Calculated properties

According to PBEsol, the (110) surface plane of ZnPd2V in No. 123 (5.8 Å film) has a specific surface energy of 2.04 J/m^2.
At the r2SCAN+rVV10 level, the (110) surface plane of Pb4GeTe5 in No. 79 (14.2 Å film) shows a specific surface energy of 0.41 J/m^2.
According to r2SCAN+SOC, the (110) surface plane of MoNb2Ti in No. 225 (4.5 Å film) (remark: doubtful: it includes the strain energy of another functional's geometry) has a specific surface energy of 2.25 J/m^2.
At the BLYP level, the (010) surface plane of Al5Cu2Co2Ir in No. 12 (4.0 Å film) (remark: doubtful: it includes the strain energy of another functional's geometry) shows a specific surface energy of 1.30 J/m^2.
According to MACE-MPA-0 (machine-learned potential), the (010) surface plane of Sn2Gd in No. 63 (8.1 Å film) has a specific surface energy of 0.89 J/m^2.
According to MACE-MPA-0 (machine-learned potential), the (100) surface of BaPd4Ge4 in I4/m (8.6 Å film) has a specific surface energy of 0.61 J/m^2.
Experimentally, ZrO2 (amorphous) has a mean surface energy of 0.5 J/m² (surface in air, drop solution calorimetry). According to HSEsol, the (110) surface plane of polar orthorhombic zirconia (7.3 Å film) (remark: doubtful: it includes the strain energy of another functional's geometry) has a specific surface energy of 1.58 J/m^2.
According to LDA, the (100) surface plane of ordered CuIn0.5Al0.5SSe in No. 5 (13.8 Å film) (remark: doubtful: it includes the strain energy of another functional's geometry) has a specific surface energy of 1.01 J/m^2.
According to PBEsol, the (110) surface plane of Zn2AgPd in No. 123 (6.0 Å film) has a specific surface energy of 1.32 J/m^2.
At the MACE-MPA-0 (machine-learned potential) level, the (100) surface plane of GaAg2SrGe in No. 107 (6.7 Å film) shows a specific surface energy of 0.72 J/m^2.
At the PET-OMat-S (machine-learned potential) level, the (11-20) surface of Mn2Fe5Co in R3m (6.0 Å film) shows a specific surface energy of 2.62 J/m^2.
At the HSE06 level, the (100) surface plane of Al2Ni in No. 139 (6.0 Å film) (remark: doubtful: it includes the strain energy of another functional's geometry) shows a specific surface energy of 1.59 J/m^2.
At the PET-OMat-S (machine-learned potential) level, the (001) surface of KGaH2 in Cmcm (9.0 Å film) shows a specific surface energy of 0.45 J/m^2.
According to WC, the (010) surface of Ta5Cr in Cmmm (13.6 Å film) (remark: doubtful: it includes the strain energy of another functional's geometry) has a specific surface energy of 2.72 J/m^2.
According to HSE06, the (110) surface plane of IrBaP in No. 64 (9.1 Å film) (remark: doubtful: it includes the strain energy of another functional's geometry) has a specific surface energy of 0.88 J/m^2.
At the PBEsol level, the (100) surface plane of Sn2Fe4U in No. 136 (10.6 Å film) (remark: doubtful) shows a specific surface energy of 1.17 J/m^2.
According to r2SCAN+D3(BJ)-ATM+SOC, the (110) surface plane of GaLiSi in No. 216 (22.6 Å film) (remark: doubtful: it includes the strain energy of another functional's geometry) has a specific surface energy of 1.18 J/m^2.
According to PBEsol, the (110) surface of Sr4Mg3Zn2 in C2/m (12.8 Å film) has a specific surface energy of 0.68 J/m^2.
According to rVV10, the (110) surface of MoPt2SiGe2 in Pmc21 (9.9 Å film) (remark: doubtful: it includes the strain energy of another functional's geometry) has a specific surface energy of 1.71 J/m^2.
According to LDA, the (11-20) surface plane of AlBAs2 in No. 160 (3.7 Å film) (remark: doubtful: it includes the strain energy of another functional's geometry) has a specific surface energy of 0.61 J/m^2.
According to PBEsol, the (001) surface plane of Ti6CN3 in No. 11 (8.3 Å film) has a specific surface energy of 2.74 J/m^2.
At the EAM (force field) level, the (100) surface of FePdNi4 in C2/m (7.5 Å film) shows a specific surface energy of 1.90 J/m^2.
According to PET-OMAD-S (machine-learned potential), the (100) surface plane of In4CuPd in No. 97 (13.2 Å film) has a specific surface energy of 0.84 J/m^2.
At the r2SCAN level, the (110) surface plane of PdNbZr2 in No. 123 (7.1 Å film) shows a specific surface energy of 1.97 J/m^2.